DFT results

Task: estimate the PBEsol result for the (001) surface of V6W5Mo (Immm) (12.9 Å film).
Answer: E_surf 3.21 J/m2

Q: What does r2SCAN give for a neutral B vacancy in Sc2Ir5B4 (Fmmm) (33-atom cell, from the pure elements)?
A: The formation energy E_f is 1.07 eV.

Task: estimate the PBEsol result for the (11-20) surface of IrRhNi2Al4 (R-3m) (4.2 Å film).
Answer: electronic density of states near the Fermi level (within about 0.2 eV) 0.598 states/eV per atom

Q: What does r2SCAN give for a Sc2RuSn(110) slab (P4/mmm, No. 123) (4.5 Å slab)?
A: The average nearest-neighbour interatomic distance is 2.725 Å, the geometric slab thickness excluding atomic radii is 2.287 Å and the smallest interatomic separation is 2.577 Å.

Task: estimate the r2SCAN result for a neutral missing Ir atom in Ta7Ir (Pm-3, No. 200) (32-site supercell, μ_Ta at the Ta-rich limit).
Answer: formation energy E_f 4.11 eV

Q: What does HSE06 give for an Y4Au3Zn(110) slab (P4/mmm, No. 123) (7.5 Å slab) (remark: doubtful: it includes the strain energy of another functional's geometry)?
A: The E_surf is 1.11 J/m2.

Q: What does r2SCAN give for neutral Cu at an interstitial site in InGaAsSb (P-4m2, No. 115) (periodic cell with 32 atoms)?
A: The computed gap between the highest occupied and lowest unoccupied levels is 0.000 eV.

Task: estimate the SCAN result for a neutral As vacancy in InGa2N2As (P3m1) (24-atom cell).
Answer: electronic density of states near the Fermi level (within about 0.4 eV) 0.192 states/eV per atom

Q: What does r2SCAN give for an YZr2Ga(110) slab (Cmcm, No. 63) (12.5 Å slab)?
A: The average nearest-neighbour interatomic distance is 2.895 Å, the geometric slab thickness excluding atomic radii is 11.80 Å and the smallest interatomic separation is 2.720 Å.

Q: What does r²SCAN+rVV10 give for a double perovskite Ca2NiWO6(010) slab (8.3 Å slab)?
A: The IP is 5.45 eV.

Task: estimate the r2SCAN result for an YNi2CuGa4(10-10) slab (R-3m, No. 166) (5.8 Å slab) (remark: doubtful: the cells may differ in a second way, such as a distortion that only some of them made, so their differences needn't come from the stated change).
Answer: E_surf 1.48 J/m2

Task: estimate the SevenNet-0+D3(BJ) (machine-learned potential) result for a neutral Zn-on-Cd antisite (site 2 of 2) in CdZnS2 (Pmm2) (24-atom cell, from the pure elements).
Answer: formation energy E_f -0.37 eV

Q: What does PET-OMAD-S (machine-learned potential) give for MgW4Ir5 (P4/mmm, No. 123)?
A: The mean atomic volume is 14.8 Å³/atom.

Task: estimate the r2SCAN result for Sr2Ca2SiGe (Imma, No. 74) (remark: doubtful: the result may have an error that comes from the set-up or the analysis).
Answer: isotropic shear modulus μ (Hill approximation) 21.28 GPa and E_Hill 52.85 GPa

Q: What does r²SCAN+D3(BJ) give for Sb substituting for Cd (site 2 of 2) in CdZnSeTe (Pm) (1 in 8)?
A: The computed largest energy gap near the Fermi level is 1.190 eV and the computed gap between the highest occupied and lowest unoccupied levels is 0.000 eV.

Task: estimate the HSE06 result for a Sb-on-Bi substitution in Pd6ZnBi (P4/mmm, No. 123) (sublattice concentration 1/4).
Answer: electronic density of states near the Fermi level (within about 0.4 eV) 0.497 states/eV per atom

Q: What does PET-OMat-S (machine-learned potential) give for Cl substituting for Br (next to 1 Ca and 2 Pb) in a sheet of Ca2PbBr6 (1 in 18)?
A: The substitution energy is -0.44 eV.

Q: What does r²SCAN+rVV10 give for neutral Pb on the S site (next to 6 Pb) in PbSnS2 (R-3m, No. 166) (32 atoms per supercell, pure elements as reference)?
A: The formation energy E_f is 3.35 eV.

Q: What does TASK give for Ag2AsS3 (Imm2, No. 44) (remark: doubtful)?
A: The electronic density of states near the Fermi level (within about 0.2 eV) is 0.317 states/eV per atom.

Task: estimate the PBEsol+U+SOC result for Co substituting for Hg in zinc-blende HgSe (F-43m) (12.5% Co).
Answer: net spin magnetic moment per cell 2.96 μB, largest atomic spin magnetic moment 2.496 μB and largest absolute orbital contribution to an atom's magnetic moment 0.197 μB

Q: What does SG4 give for a neutral missing Pd atom in BaIr2PdGa4 (R-3m, No. 166) (32 atoms per supercell, pure elements as reference) (remark: doubtful: it includes the strain energy of another functional's geometry)?
A: The formation energy E_f is 1.20 eV.

Q: What does PBEsol give for L10 NiCu (P4/mmm)?
A: The electronic density of states near the Fermi level (within about 0.4 eV) is 1.543 states/eV per atom.

Q: What does BLYP give for ZrTi3V2C6 (C2/m, No. 12)?
A: The electronic density of states near the Fermi level (within about 0.4 eV) is 0.372 states/eV per atom.

Task: estimate the r2SCAN result for HgMoIr2 (P4/mmm).
Answer: bulk modulus B 226 GPa